Calculated properties

## Na4Tl3InO8 (space group R-3m)
r²SCAN results
splitting of the top two valence bands: 0.00 eV

## ordered Hf0.5Ti0.5NiGe2 (space group P4mm)
r²SCAN results
Drude plasma energy ħΩ_p: 3.76 eV
rms Fermi velocity ⟨v_F²⟩^(1/2): 3.78 ×10⁵ m/s
resistivity–mean free path product (ρλ): 14.4 ×10⁻¹⁶ Ω m²
ωp,min: 3.33 eV
maximum Drude plasma frequency: 3.96 eV
figure of merit ρλ along the optimal transport axis: 12.9 ×10⁻¹⁶ Ω m²

## tetragonal perovskite potassium niobate
HSE results
calculated min. direct gap: 3.83 eV
calculated band gap with SOC: 2.90 eV

## HgMnBr5 (space group P-1)
r2SCAN+U+rVV10 results
hole mass mh at 17 degrees from [101]: 1.4 m0
hole mass mh at 17 degrees from [1−1−1]: 1.5 m0
hole mass mh at 13 degrees from [110]: 3.3 m0

## PbLa3VO8 (space group Cmcm)
r²SCAN results
splitting of the top two valence bands: 0.00 eV

## SrCu2 (space group C2/m)
r²SCAN results
⟨V_Bader⟩(Sr): 20.8 Å³
⟨V_Bader⟩(Cu): 21.9 Å³

## Mg6Ni16As7 (space group Fm-3m)
r²SCAN results
⟨V_Bader⟩(Mg): 6.0 Å³
⟨V_Bader⟩(Ni): 13.7 Å³
⟨V_Bader⟩(As): 16.8 Å³

## La2Fe2Al (space group P4/mbm)
r²SCAN results
EFG tensor eigenvalue Vzz for Al: 1.22 ×10²¹ V/m²
electric field gradient asymmetry η at the aluminum nucleus: 0.00
unsigned quadrupole coupling constant (QCC) of Al: 4.32 MHz
position of the highest-frequency peak in the aluminum NQR spectrum: 1.30 MHz